Calculated properties

| Crystal | Symmetry | System | Theory | Remark | Zr-91 spin-dipolar hyperfine constant A$_{dip}$ (A∥ = A$_{iso}$ + 2A_dip) [MHz] |
|---|---|---|---|---|---|
| monoclinic ZrO$_2$ | - | complex of Si on the Zr site and an O vacancy, charge -1, spin 1/2, on the O site with 3 Zr at a mean 2.09 Å, about C1 symmetry, nucleus: Zr with 7 O at 2.04 to 2.29 Å, 3.41 Å from the atom with the most spin | r²SCAN on HSE06 geometries | the isotropic part lacks core polarization; in a test radical the isotropic part was over 25% off the all-electron value | -0.91 |
| HfZrO$_4$ | Pc | complex of Ga on the Hf site and an O vacancy, polar orthorhombic phase, Hf and Zr in alternate (001) planes, charge -2, spin 1/2, on the O site with 2 Hf and 1 Zr at a mean 2.11 Å, about C1 symmetry, nucleus: Zr with 7 O at 2.05 to 2.30 Å, with the most spin | r²SCAN on HSE06 geometries | hardly checked against measurements for such a metal; the orbital term is left out, and may be large; the isotropic part lacks core polarization; in a test radical the isotropic part was over 25% off the all-electron value | -11.5 |